DFT results

Calculations on one H2O molecule in standard-density a-SiO2 network prepared by the bond-switch technique with r2SCAN on r2SCAN+rVV10 geometries (remark: not checked against measurements; the glass is a bond-switching model) yield a solution energy at the lowest site (from the free gas, negative if bound, median over 5 cells) of -0.41 eV. Calculations on one Kr atom in carbon-doped oxide (SiCOH) with two CH3 for every three Si (amorphous Si27C18O45H54 model) with rev-vdW-DF2 on r2SCAN+rVV10 geometries (remark: not checked against measurements; the glass is a bond-switching model) yield a solution energy at the lowest site (from the free gas, negative if bound, median over 5 cells) of -0.24 eV. With PBE0-D3(BJ) on r2SCAN+rVV10 geometries, we obtain for one CH4 molecule in organosilicate glass (SiCOH) with CH2 as a quarter of its bridges (modelled as Si32C16O48H32) (remark: not checked against measurements; the glass is a bond-switching model) a solution energy at the lowest site (from the free gas, negative if bound, median over 5 cells) of -0.33 eV.